DFT results

HSE06@PBE run on zinkosite (zinc sulphate) (remark: doubtful: the cell may not be fully relaxed) finished: theoretical Eg (direct) = 6.256 eV
GFN1-xTB (tight binding) run on IrCo3Si4 [#146] finished: polycrystalline shear modulus in the Voigt-Reuss-Hill approximation = 61.68 GPa, isotropic Young's modulus in the Voigt–Reuss–Hill (VRH) scheme = 165.1 GPa, second-order elastic constant C11 = 257.6 GPa, second-order elastic constant C12 = 135.8 GPa, second-order elastic constant C13 = 130.0 GPa, second-order elastic constant C33 = 230.8 GPa
PW91 run on PZO (PbZrO3) [#99], +2% (001) biaxial strain finished: harmonic mean of the directional hole effective masses = 0.634 mₑ
DFT-PBE run on Fe2PtPd [Pmmm] finished: DOS near EF (about ±0.2 eV) = 0.687 states/eV per atom, spin polarization near the Fermi level = -50.75 %, largest atomic spin magnetic moment = 2.953 μB